We ran ωB97M-V//ωB97X-D3(BJ) on dissociative electron ionisation of an isolated ReO2(OH) molecule giving neutral ReO(OH), O⁺ and 2 outgoing electrons (remark: not checked against measurements) and found that its Eth (thermochemical, 0 K) is 20.53 eV.